We ran r2SCAN+U on monoclinic BaCo2(PO4)2 in #14 and found that its net moment is 0.00 μB per atom.
We ran r2SCAN on orthorhombic Lu2Ni2Ga in #71 and found that its volume is 17.2 Å³ per atom.
When orthorhombic FeNbV2O8 in #44 is calculated with r2SCAN+U, the volume is 10.6 Å³ per atom.
We ran HSE06 on monoclinic tin thiohypodiphosphate in #9 and found that its calculated band gap is 2.88 eV.